Simulation summary

Ra$_2$As in P-3m1, #164; r2SCAN+rVV10; crystallographic density D$_x$ 5.11 g/cc; E$_{hull}$ (compound itself excluded from the hull) 61 meV per atom; cohesive energy of the solid 3.07 eV atom⁻¹; density of states at the Fermi level 0.47 per eV per atom